Q: What does r2SCAN+D3(BJ) give for neutral Ga on the Te site (site 1 of 2) in trigonal ordered GaTe0.5Se0.25S0.25 (space group P3m1) (32-atom cell, chemical potentials of the pure elements) (remark: doubtful: it includes the strain energy of another functional's geometry)?
A: The formation energy is 2.7 eV.

Q: What does SCAN give for neutral Co on the Ir site in rhombohedral IrCo3Si4 (space group R3) (32-atom cell, chemical potentials of the pure elements) (remark: doubtful: it includes the strain energy of another functional's geometry)?
A: The formation energy is 0.4 eV.

Task: estimate the PBE result for a neutral Sb vacancy (next to 3 Al and 1 Ga) in trigonal GaAl2Sb3 (space group P3m1) (24-atom cell, chemical potentials of the pure elements).
Answer: formation energy 3.1 eV

Q: What does PBE give for a neutral Te vacancy (6-fold site) in a sheet of LaTe3 (32-atom cell, Te-rich) (remark: doubtful)?
A: The formation energy is 0.8 eV.

Q: What does SevenNet-l3i5+D3(BJ) (machine-learned potential) give for neutral Se on the Mo site (next to 3 S and 3 Se) in trigonal ordered MoS1.5Se0.5 (space group P3m1) (24-atom cell, chemical potentials of the pure elements)?
A: The formation energy is 4.7 eV.

Q: What does PBEsol give for a neutral Cd vacancy (site 2 of 2) in trigonal Cd2HgSe3 (space group P3m1) (24-atom cell, chemical potentials of the pure elements)?
A: The formation energy is 3.0 eV.

Q: What does r2SCAN+rVV10 give for a neutral C vacancy (site 1 of 4) in trigonal ordered Ge0.5Si2Sn0.5C2 (space group P3m1) (30-atom cell, chemical potentials of the pure elements) (remark: doubtful: it includes the strain energy of another functional's geometry)?
A: The formation energy is -1.3 eV.

Task: estimate the PBEsol result for neutral Co on the Si site (next to 4 Ni) in orthorhombic CoNi3Si8 (space group Pmmm) (24-atom cell, chemical potentials of the pure elements).
Answer: formation energy 0.6 eV